First-principles data

ωB97M-V/C-PCM//B3LYP-D4 run on the aqueous cleavage of the Si-N bond of Si(OH)3-NH2 (a cluster model of silicon nitride) by acetic acid, 3 further explicit waters, etchant at 1 mol/L, associative path (remark: this method missed its lab check; ωB97M-V's Si-N barriers are far below those from measured etch rates) finished: overall free-energy barrier ΔG‡ (25 °C, largest climb from the reactants or any earlier minimum) = 19.5 kJ/mol, log10(k_Eyring/s⁻¹) per bond at 25 °C with 1 mol/L etchant = 9.4
r2SCAN-D4/SMD//B3LYP-D4 run on Ge–Sn bond cleavage in GeH2(OH)-SnH3 (a cluster model of GeSn) by OH⁻ in aqueous solution, 3 further explicit waters, etchant at 1 mol/L, direct path with no adduct (remark: this method missed its lab check) finished: overall free-energy barrier ΔG‡ (25 °C, largest climb from the reactants or any earlier minimum) = 70.3 kJ/mol, log10(k_Eyring/s⁻¹) per bond at 25 °C with 1 mol/L etchant = 0.5
ωB97M-V/C-PCM//B3LYP-D4 run on hydrolysis of the Si–O bond of Si(CH3)(OH)2-OSi(OH)3 (a low-k organosilicate cluster model) in aqueous solution, 3 further explicit waters, in pure water, associative path (remark: this method missed its lab check) finished: overall free-energy barrier ΔG‡ (25 °C, largest climb from the reactants or any earlier minimum) = 106.7 kJ/mol, base-10 logarithm of the per-bond Eyring rate (s⁻¹) in neat water at 25 °C = -5.9
LC-ωPBE-D3(BJ)/SMD//B3LYP-D4 run on reaction of HCl with VO(OH)2–OVO(OH)2 (model compound for V2O5) that cleaves the V–O linkage in aqueous solution, 3 further explicit waters, etchant at 1 mol/L, its parts already together, an alternative to the lowest path found, a path on which the metal first binds the new group (remark: this method missed its lab check; the metal has fewer neighbors than in many solids, so may react far more easily than its film; the metal may hold too few waters; ωB97M-V's barriers on metals are below measured ones; forms with a further bridge, which can be much lower, were left out) finished: overall free-energy barrier ΔG‡ (25 °C, largest climb from the reactants or any earlier minimum) = 58.7 kJ/mol
LC-ωPBE-D3(BJ)/SMD//B3LYP-D4 run on aqueous Ge-Si scission with F⁻ as the etching species (GeH(GeH3)2-SiH3 cluster for SiGe), 3 further explicit waters, etchant at 1 mol/L, direct path with no adduct (remark: this method missed its lab check; ωB97M-V's barriers for Ge and SiGe are far above those from measured etch rates) finished: overall free-energy barrier ΔG‡ (25 °C, largest climb from the reactants or any earlier minimum) = 192.6 kJ/mol, log10(k_Eyring/s⁻¹) per bond at 25 °C with 1 mol/L etchant = -20.9
LC-ωPBE-D3(BJ)/SMD//B3LYP-D4 run on Hf-O bond breaking by H2O2(aq), without O-O scission, in HfO2 modeled as a Hf(OH)3-OHf(OH)3 cluster, 3 further explicit waters, etchant at 1 mol/L, an alternative to the lowest path found, a path on which the metal first binds the new group (remark: this method missed its lab check; the metal has fewer neighbors than in many solids, so may react far more easily than its film; the metal may hold too few waters; ωB97M-V's barriers on metals are below measured ones; forms with a further bridge, which can be much lower, were left out) finished: overall free-energy barrier ΔG‡ (25 °C, largest climb from the reactants or any earlier minimum) = 62.6 kJ/mol
ωB97M-V/C-PCM//B3LYP-D4 run on reaction of H3O⁺(aq) with the low-k SiOCH model cluster SiF3-CH3 that hydrolyzes the Si–C bond, 4 further explicit waters, etchant at 1 mol/L, associative path (remark: this method missed its lab check; probably too high, as the hydronium must stay beside the bond) finished: overall free-energy barrier ΔG‡ (25 °C, largest climb from the reactants or any earlier minimum) = 183.5 kJ/mol, log10(k_Eyring/s⁻¹) per bond at 25 °C with 1 mol/L etchant = -19.4
LC-ωPBE-D3(BJ)/SMD//B3LYP-D4 run on HF-induced Si–C bond rupture in Si(OH)3-CH2SiH3 (a molecular model of SiC or SiCO) in aqueous media, 4 further explicit waters, etchant at 1 mol/L, an alternative to the lowest path found, associative path (remark: this method missed its lab check) finished: overall free-energy barrier ΔG‡ (25 °C, largest climb from the reactants or any earlier minimum) = 179.1 kJ/mol
ωB97M-V/SMD//B3LYP-D4 run on aqueous cleavage of the Si-O bond of SiF-O at a corner of the cage Si4O6, whose other corners bear H (a cluster model of SiO2) by H3PO4, 3 further explicit waters, etchant at 1 mol/L, associative path (remark: this method missed its lab check) finished: overall free-energy barrier ΔG‡ (25 °C, largest climb from the reactants or any earlier minimum) = 36.3 kJ/mol, log10(k_Eyring/s⁻¹) per bond at 25 °C with 1 mol/L etchant = 6.4, per-bond log_10(k_TST/L mol⁻¹ s⁻¹) at 25 °C in the dilute limit = 6.4
r2SCAN-D4/SMD//B3LYP-D4 run on reaction of HF with SiH3–SnH3 (model compound for SiGeSn) that cleaves the Si–Sn linkage in aqueous solution, 3 further explicit waters, etchant at 1 mol/L, associative path (remark: this method missed its lab check; rough, as its top isn't a saddle) finished: overall free-energy barrier ΔG‡ (25 °C, largest climb from the reactants or any earlier minimum) = 76.3 kJ/mol, log10(k_Eyring/s⁻¹) per bond at 25 °C with 1 mol/L etchant = -0.6
r2SCAN-D4/SMD//B3LYP-D4 run on the aqueous cleavage of the Si-O bond of Si(OH)2F-OSi(OH)3 (a cluster model of SiO2) by H3PO4 with H3O⁺, 3 further explicit waters, etchant at 1 mol/L, its parts already together, an alternative to the lowest path found, associative path (remark: this method missed its lab check) finished: overall free-energy barrier ΔG‡ (25 °C, largest climb from the reactants or any earlier minimum) = 50.5 kJ/mol
r2SCAN-D4/SMD//B3LYP-D4 run on reaction of H2SO4 with Si(OH)2F–OSi(OH)3 (model compound for SiO2) that cleaves the Si–O linkage in aqueous solution, 3 further explicit waters, etchant at 1 mol/L, its parts already together, associative path (remark: this method missed its lab check) finished: overall free-energy barrier ΔG‡ (25 °C, largest climb from the reactants or any earlier minimum) = 67.8 kJ/mol, lg(k/s⁻¹) per bond from Eyring theory at 25 °C and c(preassociated etchant) = 1 mol/L = 0.9
ωB97M-V/SMD//B3LYP-D4 run on Ti-N bond breaking at the oxidized surface of titanium nitride (modeled by the cluster TiF3-NH2) by an aqueous F⁻ etchant, 3 further explicit waters, etchant at 1 mol/L, a path on which the metal first binds the new group (remark: this method missed its lab check; the metal has fewer neighbors than in many solids, so may react far more easily than its film; the metal may hold too few waters; ωB97M-V's barriers on metals are below measured ones) finished: overall free-energy barrier ΔG‡ (25 °C, largest climb from the reactants or any earlier minimum) = 41.4 kJ/mol, log10(k_Eyring/s⁻¹) per bond at 25 °C with 1 mol/L etchant = 5.5
ωB97M-V/SMD//B3LYP-D4 run on aqueous wet-etch step in which water breaks the Ge-H bond of the germanium model cluster GeH(GeH3)2-H, 6 further explicit waters, in pure water, direct path with no adduct (remark: this method missed its lab check; ωB97M-V's barriers for Ge and SiGe are far above those from measured etch rates) finished: overall free-energy barrier ΔG‡ (25 °C, largest climb from the reactants or any earlier minimum) = 192.5 kJ/mol, base-10 logarithm of the per-bond Eyring rate (s⁻¹) in neat water at 25 °C = -20.9
ωB97M-V/C-PCM//B3LYP-D4 run on the aqueous cleavage of the Si-C bond of Si(OH)3-CH3 (a cluster model of a low-k organosilicate) by water, 3 further explicit waters, in pure water, associative path (remark: this method missed its lab check) finished: overall free-energy barrier ΔG‡ (25 °C, largest climb from the reactants or any earlier minimum) = 214.1 kJ/mol, base-10 logarithm of the per-bond Eyring rate (s⁻¹) in neat water at 25 °C = -24.7
LC-ωPBE-D3(BJ)/SMD//B3LYP-D4 run on Si-N bond-breaking reaction in wet etching of silicon nitride by aqueous F⁻ (cluster model Si(NH2)2F-NHSiH3), 6 further explicit waters, etchant at 1 mol/L, associative path (remark: this method missed its lab check; probably overstates the barrier, as another protonated group would leave first; ωB97M-V's Si-N barriers are far below those from measured etch rates) finished: overall free-energy barrier ΔG‡ (25 °C, largest climb from the reactants or any earlier minimum) = 60.3 kJ/mol, log10(k_Eyring/s⁻¹) per bond at 25 °C with 1 mol/L etchant = 2.2
DLPNO-CCSD(T)/CBS//B3LYP-D4 plus ωB97M-V/SMD solvation run on Si–N bond cleavage in Si(NH2)F2-NH2 (silicon nitride cluster model) via acid hydrolysis with aqueous H3O⁺, 3 further explicit waters, etchant at 1 mol/L, an alternative to the lowest path found, associative path (remark: this method missed its lab check; rough, as a constrained structure stands in for a saddle; ωB97M-V's Si-N barriers are far below those from measured etch rates) finished: overall free-energy barrier ΔG‡ (25 °C, largest climb from the reactants or any earlier minimum) = 67.6 kJ/mol
DLPNO-CCSD(T)/CBS//B3LYP-D4 plus ωB97M-V/SMD solvation run on aqueous cleavage of the Si-Si bond of SiH2(OH)-SiH2PH2 (a cluster model of phosphorus-doped silicon) by HF2⁻, 3 further explicit waters, etchant at 1 mol/L, associative path (remark: this method missed its lab check) finished: overall free-energy barrier ΔG‡ (25 °C, largest climb from the reactants or any earlier minimum) = 76.0 kJ/mol, log10(k_Eyring/s⁻¹) per bond at 25 °C with 1 mol/L etchant = -0.5
DLPNO-CCSD(T)/CBS//B3LYP-D4 plus ωB97M-V/SMD solvation run on the aqueous cleavage of the Si-N bond of Si(OH)3-NH2 (a cluster model of silicon nitride) by water (helped by HF), 3 further explicit waters, etchant at 1 mol/L, associative path (remark: this method missed its lab check; another path, with a much lower barrier, may be taken instead; ωB97M-V's Si-N barriers are far below those from measured etch rates) finished: overall free-energy barrier ΔG‡ (25 °C, largest climb from the reactants or any earlier minimum) = 21.1 kJ/mol, log10(k_Eyring/s⁻¹) per bond at 25 °C with 1 mol/L etchant = 9.1
r2SCAN-D4/SMD//B3LYP-D4 run on reaction of HF with Ge(GeH3)(SiH3)(OH)–SiH3 (model compound for SiGe) that cleaves the Ge–Si linkage in aqueous solution, 3 further explicit waters, etchant at 1 mol/L, an alternative to the lowest path found, direct path with no adduct (remark: this method missed its lab check; ωB97M-V's barriers for Ge and SiGe are far above those from measured etch rates) finished: overall free-energy barrier ΔG‡ (25 °C, largest climb from the reactants or any earlier minimum) = 153.6 kJ/mol
LC-ωPBE-D3(BJ)/SMD//B3LYP-D4 run on Si–O bond cleavage in Si(OH)2F-OSiH3 (a cluster model of SiO2) by OH⁻ in aqueous solution, 3 further explicit waters, etchant at 1 mol/L, an alternative to the lowest path found, associative path (remark: this method missed its lab check) finished: overall free-energy barrier ΔG‡ (25 °C, largest climb from the reactants or any earlier minimum) = 62.0 kJ/mol
r2SCAN-D4/SMD//B3LYP-D4 run on Si–O bond breaking mediated by two HF in the SiO2 model compound Si(OH)2F-OSi(OH)3 in water, 3 further explicit waters, etchant at 1 mol/L, its parts already together, an alternative to the lowest path found, associative path (remark: this method missed its lab check) finished: overall free-energy barrier ΔG‡ (25 °C, largest climb from the reactants or any earlier minimum) = 37.5 kJ/mol
ωB97M-V/SMD//B3LYP-D4 run on water attack on a Si(OH)3-CH2SiH3 cluster representing SiC or SiCO with Si–C bond rupture in aqueous medium, no further explicit waters, etchant at 1 mol/L, an alternative to the lowest path found, dissociative path (remark: this method missed its lab check) finished: overall free-energy barrier ΔG‡ (25 °C, largest climb from the reactants or any earlier minimum) = 218.9 kJ/mol
PBE0-D3(BJ)/SMD//B3LYP-D4 run on Si–H bond-breaking reaction of the model silicon cluster SiH(SiH3)2-H with NH2O⁻ in water, 3 further explicit waters, etchant at 1 mol/L, associative path (remark: this method missed its lab check) finished: overall free-energy barrier ΔG‡ (25 °C, largest climb from the reactants or any earlier minimum) = 70.4 kJ/mol, log10(k_Eyring/s⁻¹) per bond at 25 °C with 1 mol/L etchant = 0.5
LC-ωPBE-D3(BJ)/SMD//B3LYP-D4 run on the aqueous oxidation of the Ge-H bond of GeH2(GeH3)-H (a cluster model of germanium) by HO2⁻, 3 further explicit waters, etchant at 1 mol/L, one-step oxidation (remark: this method missed its lab check; B3LYP-D4 and ωB97M-V disagree, so the saddle may be misplaced; ωB97M-V's barriers for Ge and SiGe are far above those from measured etch rates) finished: overall free-energy barrier ΔG‡ (25 °C, largest climb from the reactants or any earlier minimum) = 163.2 kJ/mol, log10(k_Eyring/s⁻¹) per bond at 25 °C with 1 mol/L etchant = -15.8
r2SCAN-D4/SMD//B3LYP-D4 run on Ge wet-etch step modeled by Ge-Ge cleavage of the GeH(OH)2-GeH3 cluster with F⁻(aq), 3 further explicit waters, etchant at 1 mol/L, an alternative to the lowest path found, associative path (remark: this method missed its lab check; ωB97M-V's barriers for Ge and SiGe are far above those from measured etch rates) finished: overall free-energy barrier ΔG‡ (25 °C, largest climb from the reactants or any earlier minimum) = 104.6 kJ/mol
LC-ωPBE-D3(BJ)/SMD//B3LYP-D4 run on the aqueous cleavage of the Al-O bond of Al(OH)F(H2O)-OAl(OH)2(H2O) (a cluster model of Al2O3) by OH⁻, 3 further explicit waters, etchant at 1 mol/L, hydrolysis (remark: this method missed its lab check; the metal has fewer neighbors than in many solids, so may react far more easily than its film; the metal may hold too few waters; ωB97M-V's barriers on metals are below measured ones; forms with a further bridge, which can be much lower, were left out) finished: overall free-energy barrier ΔG‡ (25 °C, largest climb from the reactants or any earlier minimum) = 31.2 kJ/mol, log10(k_Eyring/s⁻¹) per bond at 25 °C with 1 mol/L etchant = 7.3
LC-ωPBE-D3(BJ)/SMD//B3LYP-D4 run on Si–H bond scission by F⁻(aq) in the silicon model cluster SiH(SiH3)2–H, 3 further explicit waters, etchant at 1 mol/L, associative path (remark: this method missed its lab check) finished: overall free-energy barrier ΔG‡ (25 °C, largest climb from the reactants or any earlier minimum) = 121.9 kJ/mol, log10(k_Eyring/s⁻¹) per bond at 25 °C with 1 mol/L etchant = -8.6
ωB97M-V/C-PCM//B3LYP-D4 run on aqueous oxidation of the Si-Si bond of Si(GeH3)(SiH3)(OH)-SiH3 (a cluster model of SiGe) by peracetic acid, 3 further explicit waters, etchant at 1 mol/L, multistep oxidation (remark: this method missed its lab check) finished: overall free-energy barrier ΔG‡ (25 °C, largest climb from the reactants or any earlier minimum) = 100.4 kJ/mol, log10(k_Eyring/s⁻¹) per bond at 25 °C with 1 mol/L etchant = -4.8
ωB97M-V/SMD//B3LYP-D4 run on Si-O bond-breaking step for hydrogen silsesquioxane (cluster model SiH(OSiH3)2-OSiH3) reacting with H3PO4 in water, 3 further explicit waters, etchant at 1 mol/L, associative path (remark: this method missed its lab check) finished: overall free-energy barrier ΔG‡ (25 °C, largest climb from the reactants or any earlier minimum) = 76.9 kJ/mol, log10(k_Eyring/s⁻¹) per bond at 25 °C with 1 mol/L etchant = -0.7, per-bond log_10(k_TST/L mol⁻¹ s⁻¹) at 25 °C in the dilute limit = -0.7
LC-ωPBE-D3(BJ)/SMD//B3LYP-D4 run on wet-etch reaction in which aqueous F⁻ breaks the Si-H bond of a SiH2(GeH3)-H cluster modeling SiGe, 3 further explicit waters, etchant at 1 mol/L, associative path (remark: this method missed its lab check) finished: overall free-energy barrier ΔG‡ (25 °C, largest climb from the reactants or any earlier minimum) = 120.2 kJ/mol, log10(k_Eyring/s⁻¹) per bond at 25 °C with 1 mol/L etchant = -8.3
ωB97M-V/SMD//B3LYP-D4 run on the aqueous cleavage of the Si-N bond of Si(NH2)2F-NHSiH3 (a cluster model of silicon nitride) by HF, 6 further explicit waters, etchant at 1 mol/L, associative path (remark: this method missed its lab check; probably overstates the barrier, as another protonated group would leave first; ωB97M-V's Si-N barriers are far below those from measured etch rates) finished: overall free-energy barrier ΔG‡ (25 °C, largest climb from the reactants or any earlier minimum) = 53.0 kJ/mol, log10(k_Eyring/s⁻¹) per bond at 25 °C with 1 mol/L etchant = 3.5